LaMnSbO6 [P312], neutral native oxygen interstitial (O_{i}), 27-atom host supercell by r2SCAN → net spin magnetization integrated over the cell 9 Bohr magnetons, maximum site-projected spin moment 2.805 Bohr magnetons